[DFT-r2SCAN] Pb4SSe2Te (P4/mmm), +1% biaxial strain in the (001) plane (remark: without LO-TO splitting): highest Γ-point phonon frequency = 182 1/cm
[DFT-r2SCAN] Ag2Ba2SeTeF2 (#99), +1.5% biaxial strain in the (100) plane: strain energy = 2.936 meV/atom, average in-plane stress (tensile positive) = 1.293 GPa